Simulation summary

Task: estimate the r2SCAN result for Mo3Mn3N (molybdenum manganese nitride) in Fd-3m.
Answer: calculated energy band gap 0.00 eV

Q: What does r2SCAN+rVV10 give for AuI7 (gold iodide) in P-1?
A: The calculated energy band gap is 0.53 eV.

Q: What does HSE06 give for NaLiYb2F8 (sodium lithium ytterbium fluoride) in Cmcm?
A: The calculated energy band gap is 6.65 eV.

Task: estimate the HSE06 result for GdCuOSe in P4/nmm.
Answer: calculated energy band gap 2.45 eV

Q: What does HSE06 give for Y2H4Se in R-3m?
A: The calculated energy band gap is 1.92 eV.

Q: What does HSE06 give for Sr2TmMoO6 (strontium thulium molybdenum oxide) in C2/m (remark: 4f levels left out)?
A: The calculated energy band gap is 1.46 eV.

Q: What does r2SCAN+rVV10 give for C10H12CuN4O4 in P21/c?
A: The calculated energy band gap is 1.89 eV.

Task: estimate the HSE06 result for Rb2KU2O7 in Cmcm.
Answer: calculated energy band gap 2.82 eV

Task: estimate the HSE06 result for TlLaTeSe in R3m.
Answer: calculated energy band gap 1.71 eV

Q: What does r2SCAN give for Sr3In3Sn in C2/m?
A: The calculated energy band gap is 0.00 eV.

Q: What does GW (G₀W₀@r2SCAN) give for perovskite praseodymium orthogallate (remark: 4f levels left out)?
A: The calculated energy band gap is 5.99 eV.

Task: estimate the HSE06 result for BaAu2SnS4 (barium gold tin sulfide) in C222_1.
Answer: calculated energy band gap 1.48 eV

Task: estimate the r2SCAN result for Zr7Bi2 intermetallic in P-62m.
Answer: calculated energy band gap 0.00 eV

Q: What does HSE06 give for La3YCu2O8 in P4mm?
A: The calculated energy band gap is 2.17 eV.

Task: estimate the r2SCAN result for Sr6Pd5O15 in C2.
Answer: calculated energy band gap 1.26 eV

Task: estimate the HSE06 result for TlCaErBr6 in P-31c (remark: 4f levels left out).
Answer: calculated energy band gap 4.64 eV